Computed values

| Compound | Space group | Functional | Highest polar LO phonon frequency [cm⁻¹] |
|---|---|---|---|
| Re3Cs3S4I4 | Fm-3m | r2SCAN and r2SCAN+rVV10 | 403 |